First-principles data

hybrid DFT (HSE06) gives the $\mathrm{As_{Zn}}$ defect in ZnO (zinc monoxide) (charge +2, spin 1/2, about C3v symmetry, nucleus: Zn with 4 O at 1.96 to 2.03 Å, 5.13 Å from the atom with the most spin) (remark: this charge is never the stable one; the isotropic part lacks core polarization) a principal component of A(⁶⁷Zn) with the smallest absolute value of 2.86 MHz, a ⁶⁷Zn principal hyperfine coupling constant (intermediate in magnitude) of 2.86 MHz and a zinc-67 hyperfine interaction along the principal axis of strongest coupling of 3.51 MHz.
hybrid DFT (HSE06) gives C on Si's site next to Zn on Si's site in diamond cubic Si (space group Fd-3m) (charge -1, spin 1/2, about Cs symmetry, nucleus: Zn with 1 C at 2.12 Å and 3 Si at 2.42 to 2.53 Å, part of the defect, 2.51 Å from the atom with the most spin) (remark: the isotropic part lacks core polarization) a principal component of A(⁶⁷Zn) with the smallest absolute value of -0.25 MHz, a ⁶⁷Zn principal hyperfine coupling constant (intermediate in magnitude) of -25.3 MHz and a zinc-67 hyperfine interaction along the principal axis of strongest coupling of -28.9 MHz.
hybrid DFT (HSE06) predicts that Li on Zn's site next to interstitial H in InGaZnO4 (space group P2/m) (Ga and Zn ordered in rows, charge +1, spin 1/2, about C1 symmetry, nucleus: Zn with 4 O at 1.93 to 1.98 Å, 2.53 Å from the atom with the most spin) (remark: the isotropic part lacks core polarization) has a principal component of A(⁶⁷Zn) with the smallest absolute value of -13.1 MHz, a ⁶⁷Zn principal hyperfine coupling constant (intermediate in magnitude) of -18.2 MHz and a zinc-67 hyperfine interaction along the principal axis of strongest coupling of -18.9 MHz.